First-principles data

Q: What does PET-MAD-S 1.6 (machine-learned potential) give for the (11-20) surface of Hg4ZnS5 (space group R3m) (8.3 Å film)?
A: The surface energy σ is 0.2 J/m².